DFT results

C10H17 (P-1)
functional: the Bethe-Salpeter equation (on r2SCAN's bands)
binding energy of the lowest singlet exciton by the Bethe-Salpeter equation: 0.945 eV
total oscillator strength of the first bright exciton: 4.39 per nm³
best-polarised oscillator strength of the first bright exciton: 13.2 per nm³
height of the lowest singlet exciton above the lowest triplet: 2143.6 meV